Computed values

Q: What does RPA, on RPBE's structures give for a (10-11)-oriented surface of LuPPt (space group P-6m2, hexagonal) (sites: 1)?
A: The hydrogen adsorption energy in the random phase approximation is -0.66 eV.

Q: What does the study of adsorption in the RPA (on RPBE's orbitals and r2SCAN's structures) give for a (100)-oriented surface of wurtzite-derived Mg2N3P (sites: 1)?
A: The hydrogen adsorption energy in the random phase approximation is 0.78 eV.